Computed values

formula	symmetry	theory	result
honeycomb layered Na<sub>3</sub>SbCo<sub>2</sub>O<sub>6</sub>	-	HSE	total magnetic moment per atom 0.50 μB/atom
ScRuCoP<sub>2</sub>	I-4m2	PBEsol+DMFT	largest long-lived d-shell local moment in the paramagnetic state 0.117 Bohr magnetons; max. instantaneous d moment 1.417 Bohr magnetons; effective mass enhancement 1.152